Task: estimate the HSE06@PBE result for antifluorite Li₂S (111) (space group Fm3̄m, no. 225) (13.1 Å film).
Answer: calculated lowest direct bandgap 4.399 eV

Task: estimate the DFT (r2SCAN) result for Al₂GaP₃ (space group Imm2, no. 44) (remark: doubtful: it includes the strain energy of another functional's geometry).
Answer: heat of formation -0.67 eV/atom